Calculated properties

According to HSE06 on r2SCAN geometries, an H atom (of a hydroxyl; nearest O at 0.969 and 1.94 Å; its O has Ga at 2.05 Å (which has 5 O), Ga at 2.09 Å (6 O), In at 2.38 Å (5 O)) at interstitial H (charge -1; as a hydroxyl; nearest metals Ga at 2.3 Å, Ga at 2.4 Å, Ga at 2.5 Å, In at 2.5 Å and In at 2.8 Å) in amorphous In-Ga-Zn oxide (In:Ga:Zn = 2:3:1) (remark: such values missed their lab check, which had only other elements; a learned potential made the glass; it may ionize in a larger cell; metals trap two of the electrons, and in HSE06 such forms are almost never as stable as charge +1) has a C_Q(²H) of 0.282 MHz and an EFG asymmetry parameter η of 0.02.
According to one-shot HSE06 on r2SCAN+rVV10 orbitals and geometries, a free-standing (111) slab of monoclinic (P21/c) Hf0.5Zr0.5O2 with 5 cation layers (Hf/Zr in alternate layers, double-sided adsorption, 3 NH3 per side, cell area 49 Å²) (remark: not checked against measurements; sensitive to the arrangement of H; the k-mesh can miss a band edge) has a surface ionization potential on the side where the vacuum level lies higher of 5.40 eV, a depth of the valence band maximum below the lower of the two surface vacuum levels of 4.81 eV, a higher-vacuum-level-side electron affinity of 1.26 eV, an electron affinity of the surface with the lower vacuum level of 0.67 eV and a theoretical bandgap energy (counting any surface states) of 4.14 eV.
According to r2SCAN + Landauer transport, Ti substituting for Al at the Σ5 (210)[001] symmetric tilt grain boundary in L12 Al3Sc (0.89 solute atoms per nm²) (remark: this method missed its lab check on pure metals' clean boundaries; what a magnetic solute adds depends strongly on the functional; the functionals differ on the solute's moment; may not be converged) has an additional specific resistance due to the solute of 0.37 fΩ m², a resistance-area product of 1.91 fΩ m², an average probability of electron reflection of 52.3 % and a Landauer–Büttiker conductance per unit area of 0.2746 ×10¹⁵ S/m².
At the r2SCAN with a full core hole level, an O atom (neighbours Zn at 1.92 Å (which has 4 O), In at 2.07 Å (6 O), In at 2.11 Å (6 O)) in amorphous In-Ga-Zn oxide (In:Ga:Zn = 10:1:1) (defect-free, quenched sample 3, 1 eV broadening, energy scale calibrated to ZnO's measured peak) (remark: such values missed their lab check; a learned potential made the glass) shows an O K-edge absorption threshold (taken at a cross-section of 0.25 Mb) of 530.95 eV, a center of mass of the O K-edge XAS spectrum between 528 and 548 eV of 538.49 eV, a position of the 1st of 3 absorption peaks at the O K edge of 532.8 eV, an absorption peak position E_peak at the O K edge (peak 2 of 3) of 535.7 eV and a photon energy at the 3rd of 3 O K-edge absorption maxima of 538.2 eV.